r2SCAN meta-GGA predicts that an added Au atom in HfN in Fm-3m, cubic (kick-out configuration on an N site) has a Bader charge of Au of -1.34 e, a magnetic moment of Au of 0 μB, a relaxation volume of 29.8 Å³, a shortest Au-N distance of 2.05 Å and a shortest Au-Hf distance of 2.45 Å. r2SCAN meta-GGA gives Au_i in amorphous HfSiO4 (charge state q = 0, lowest-energy site per supercell, averaged over supercells) (remark: a learned potential made the glass) a Bader charge of Au of 0.01 e and a net spin moment of 1 μB.